Computed values

Within LDA, S substituting for Te (site 1 of 2) in Sc5BiTe4 [C2/m] (1 in 12) (remark: doubtful: it includes the strain energy of another functional's geometry) is found to have a substitution energy of -2.15 eV. Within SevenNet-0 (machine-learned potential), Te substituting for Sc in Sc4C3 [I-43d] (1 in 16) is found to have a substitution energy of 2.43 eV. Within PBEsol, a substitutional indium impurity at the silicon site (In(Si)) in Mo₆GaSi [No. 200] (sublattice concentration 1/4) is found to have a substitution energy of 2.14 eV. A substitutional cadmium impurity at the copper site (Cd(Cu)) in CuF₃ [No. 167] (sublattice concentration 1/8) was studied in r²SCAN (remark: doubtful), where its substitution energy equals -0.93 eV. Within BEEF-vdW, a substitutional palladium impurity at the nickel site (Pd(Ni)) (4-fold site) in Sr₂IrNi₃Sn₄ [No. 115] (sublattice concentration 1/12) (remark: doubtful: it includes the strain energy of another functional's geometry) is found to have a substitution energy of -0.83 eV. Within r²SCAN, Ru substituting for Hf (4-fold site) in Hf3Si2 [P4/mbm] (1 in 24) is found to have a substitution energy of 0.42 eV. A substitutional arsenic impurity at the iridium site (As(Ir)) in A15 V₃Ir (sublattice concentration 1/8) was studied in r2SCAN+SOC (remark: doubtful: it includes the strain energy of another functional's geometry), where its substitution energy equals 0.64 eV. Within HSE06, Si substituting for Al (next to 1 As and 3 P) in Al3B2P4As [Cm] (1 in 21) (remark: doubtful: the cell isn't fully relaxed) is found to have a substitution energy of 1.77 eV.